Calculated properties

Task: estimate the LAK on r2SCAN geometries result for an H atom (neighbours Ga at 1.70 Å (which has 3 O), Zn at 1.76 Å (3 O); nearest O at 2.59 and 2.73 Å) at an O vacancy holding one H (charge -1; as H on metal; the missing O was bonded to 1 In, 1 Ga and 2 Zn; nearest metals Ga at 1.9 Å, Zn at 2.1 Å, In at 2.3 Å, Ga at 2.4 Å and Zn at 2.5 Å) in a-InGaZnO$_4$ model prepared by cooling at 270 K/ps (remark: such values missed their lab check, which had only other elements; a learned potential made the glass; metals trap two of the electrons, and in HSE06 such forms are almost never as stable as charge +1).
Answer: ²H quadrupole coupling constant C_Q 0.068 MHz and electric-field-gradient (EFG) asymmetry η 0.18